DFT results

r²SCAN+D3(BJ)-ATM gives α-V3S a N(E) within ~0.4 eV of EF of 0.761 states/eV per atom. PBEsol predicts that orthorhombic MnPt2Al [Cmmm] (remark: not the ground state) has a calculated E_gap of 0.0 eV.